Calculated properties

At the r²SCAN level, CaAl12O19 (P63/mmc) shows an electron density-of-states effective mass of 0.45 m₀, an effective density of states for electrons at T = 300 K of 7.6e+18 per cm³, an energy of the next conduction band above the lowest one of 0.08 eV, a valence-band hole effective mass of 1.8 m₀, a hole DOS effective mass of 2.6 m₀ and a NV (300 K) of 1.1e+20 per cm³.
According to r²SCAN, Ba2CrN3 (P-1) has an electron density-of-states effective mass of 1.6 m₀, an effective density of states for electrons at T = 300 K of 5.2e+19 per cm³, an energy of the next conduction band above the lowest one of 0.58 eV, a valence-band hole effective mass of 5.9 m₀, a hole DOS effective mass of 11 m₀ and a NV (300 K) of 9.1e+20 per cm³.
According to r²SCAN, CdO (P63/m) has an electron density-of-states effective mass of 0.16 m₀, an effective density of states for electrons at T = 300 K of 1.6e+18 per cm³, an energy of the next conduction band above the lowest one of 3.43 eV, a valence-band hole effective mass of 0.93 m₀, a hole DOS effective mass of 1.6 m₀ and a NV (300 K) of 5.1e+19 per cm³.
At the r²SCAN level, orthorhombic Sr2ZrO4 (Pbam) shows an electron density-of-states effective mass of 0.82 m₀, an effective density of states for electrons at T = 300 K of 1.9e+19 per cm³, an energy of the next conduction band above the lowest one of 0.22 eV, a valence-band hole effective mass of 2.9 m₀, a hole DOS effective mass of 3.5 m₀ and a NV (300 K) of 1.6e+20 per cm³.
According to r²SCAN, tetragonal Mg3BN3 (magnesium boronitride) (P4/mmm) has an electron density-of-states effective mass of 0.33 m₀, an effective density of states for electrons at T = 300 K of 4.7e+18 per cm³, an energy of the next conduction band above the lowest one of 3.94 eV, a valence-band hole effective mass of 0.97 m₀, a hole DOS effective mass of 7.2 m₀ and a NV (300 K) of 4.9e+20 per cm³.
At the r2SCAN+rVV10 level, Rb2SeBr4 (I4/mmm) shows an electron density-of-states effective mass of 3.1 m₀, an effective density of states for electrons at T = 300 K of 1.4e+20 per cm³, an energy of the next conduction band above the lowest one of 0.79 eV, a valence-band hole effective mass of 7.7 m₀, a hole DOS effective mass of 11 m₀ and a NV (300 K) of 8.9e+20 per cm³.
At the r2SCAN+rVV10 level, Cs2RbUS4 (P2/m) shows an electron density-of-states effective mass of 18 m₀, an effective density of states for electrons at T = 300 K of 2e+21 per cm³, an energy separation to the next conduction band of the same spin of 0.00 eV, a hole DOS effective mass of 26 m₀, a NV (300 K) of 3.3e+21 per cm³ and a spacing between the uppermost valence band and the next one of like spin of 0.14 eV.
At the r2SCAN+U level, orthorhombic CoF2 (cobaltous fluoride) (Pbcn) shows an electron density-of-states effective mass of 19 m₀, an effective density of states for electrons at T = 300 K of 2e+21 per cm³, an energy separation to the next conduction band of the same spin of 0.00 eV, a valence-band hole effective mass of 7.0 m₀, a hole DOS effective mass of 9.3 m₀ and a NV (300 K) of 7.1e+20 per cm³.
At the r2SCAN+U level, tetragonal Sr2InMoO6 (I4/mmm) shows an electron density-of-states effective mass of 4.0 m₀, an effective density of states for electrons at T = 300 K of 2e+20 per cm³, an energy separation to the next conduction band of the same spin of 0.14 eV, a valence-band hole effective mass of 5.8 m₀, a hole DOS effective mass of 5.8 m₀ and a NV (300 K) of 3.5e+20 per cm³.
At the r²SCAN level, tetragonal AcZnAsO (P4/nmm) shows an electron density-of-states effective mass of 0.34 m₀, an effective density of states for electrons at T = 300 K of 4.9e+18 per cm³, an energy of the next conduction band above the lowest one of 0.86 eV, a valence-band hole effective mass of 0.45 m₀, a hole DOS effective mass of 1.7 m₀ and a NV (300 K) of 5.5e+19 per cm³.
According to r2SCAN+U, ZnNiMnO4 (P4122) has an electron density-of-states effective mass of 1.1 m₀, an effective density of states for electrons at T = 300 K of 3e+19 per cm³, an energy separation to the next conduction band of the same spin of 0.00 eV, an energy separation to the opposite-spin conduction band minimum of 0.85 eV, a valence-band hole effective mass of 1.9 m₀ and a hole DOS effective mass of 3.2 m₀.
At the r²SCAN level, triclinic ErWO4Br (P-1) shows an electron density-of-states effective mass of 1.7 m₀, an effective density of states for electrons at T = 300 K of 5.4e+19 per cm³, an energy of the next conduction band above the lowest one of 0.15 eV, a valence-band hole effective mass of 1.2 m₀, a hole DOS effective mass of 5.8 m₀ and a NV (300 K) of 3.5e+20 per cm³.
According to r²SCAN, orthorhombic VSbO4 (vanadium antimonate) (Pnna) has an electron density-of-states effective mass of 6.1 m₀, an effective density of states for electrons at T = 300 K of 3.7e+20 per cm³, an energy of the next conduction band above the lowest one of 0.00 eV, a valence-band hole effective mass of 1.9 m₀, a hole DOS effective mass of 3.2 m₀ and a NV (300 K) of 1.4e+20 per cm³.
According to r2SCAN+U, Li2FeCr(PO4)2 (P21/m) has an electron density-of-states effective mass of 13 m₀, an effective density of states for electrons at T = 300 K of 1.2e+21 per cm³, an energy separation to the next conduction band of the same spin of 0.48 eV, a valence-band hole effective mass of 20 m₀, a hole DOS effective mass of 13 m₀ and a NV (300 K) of 1.2e+21 per cm³.
According to r²SCAN, monoclinic LaBS3 (P2_1/m) has an electron density-of-states effective mass of 2.1 m₀, an effective density of states for electrons at T = 300 K of 7.4e+19 per cm³, an energy of the next conduction band above the lowest one of 0.78 eV, a valence-band hole effective mass of 0.64 m₀, a hole DOS effective mass of 1.2 m₀ and a NV (300 K) of 3.4e+19 per cm³.
According to r2SCAN+U, trigonal NaPbMoF6 (P-31c) has an electron density-of-states effective mass of 1.6 m₀, an effective density of states for electrons at T = 300 K of 4.9e+19 per cm³, an energy separation to the next conduction band of the same spin of 0.42 eV, an energy separation to the opposite-spin conduction band minimum of 0.15 eV, a valence-band hole effective mass of 3.4 m₀ and a hole DOS effective mass of 3.0 m₀.
According to r²SCAN, monoclinic Na2MnRh2Se6 (C2/m) has an electron density-of-states effective mass of 3.2 m₀, an effective density of states for electrons at T = 300 K of 1.4e+20 per cm³, an energy separation to the next conduction band of the same spin of 0.16 eV, a valence-band hole effective mass of 3.3 m₀, a hole DOS effective mass of 3.8 m₀ and a NV (300 K) of 1.8e+20 per cm³.
At the r²SCAN level, Ba3Lu4O9 (R3) shows an electron density-of-states effective mass of 0.56 m₀, an effective density of states for electrons at T = 300 K of 1.1e+19 per cm³, an energy of the next conduction band above the lowest one of 0.64 eV, a valence-band hole effective mass of 3.0 m₀, a hole DOS effective mass of 3.9 m₀ and a NV (300 K) of 1.9e+20 per cm³.
According to r²SCAN, SrZnBiH (P3m1) has an electron density-of-states effective mass of 0.097 m₀, an effective density of states for electrons at T = 300 K of 7.5e+17 per cm³, an energy of the next conduction band above the lowest one of 1.30 eV, a valence-band hole effective mass of 0.23 m₀, a hole DOS effective mass of 0.49 m₀ and a NV (300 K) of 8.6e+18 per cm³.
According to r²SCAN, rhombohedral SrZnCr2O8 (R-3) has an electron density-of-states effective mass of 13 m₀, an effective density of states for electrons at T = 300 K of 1.2e+21 per cm³, an energy of the next conduction band above the lowest one of 0.04 eV, a valence-band hole effective mass of 4.2 m₀, a hole DOS effective mass of 13 m₀ and a NV (300 K) of 1.1e+21 per cm³.
According to r2SCAN+U, CaZn2MnF8 (I-4) has an electron density-of-states effective mass of 0.32 m₀, an effective density of states for electrons at T = 300 K of 4.6e+18 per cm³, an energy separation to the next conduction band of the same spin of 3.89 eV, an energy separation to the opposite-spin conduction band minimum of 0.29 eV, a valence-band hole effective mass of 18 m₀ and a hole DOS effective mass of 18 m₀.
At the r2SCAN+rVV10 level, Ba5In4Te4S7 (Imm2) shows an electron density-of-states effective mass of 0.27 m₀, an effective density of states for electrons at T = 300 K of 3.5e+18 per cm³, an energy of the next conduction band above the lowest one of 0.15 eV, a valence-band hole effective mass of 0.97 m₀, a hole DOS effective mass of 1.5 m₀ and a NV (300 K) of 4.7e+19 per cm³.
At the r²SCAN level, monoclinic YAg(SO4)2 (P2_1/m) shows an electron density-of-states effective mass of 0.64 m₀, an effective density of states for electrons at T = 300 K of 1.3e+19 per cm³, an energy of the next conduction band above the lowest one of 1.05 eV, a valence-band hole effective mass of 2.2 m₀, a hole DOS effective mass of 6.2 m₀ and a NV (300 K) of 3.9e+20 per cm³.
According to r2SCAN+rVV10, triclinic C32H28Br2N8O2 (P-1) has an electron density-of-states effective mass of 5.1 m₀, an effective density of states for electrons at T = 300 K of 2.9e+20 per cm³, an energy of the next conduction band above the lowest one of 0.02 eV, a valence-band hole effective mass of 24 m₀, a hole DOS effective mass of 15 m₀ and a NV (300 K) of 1.4e+21 per cm³.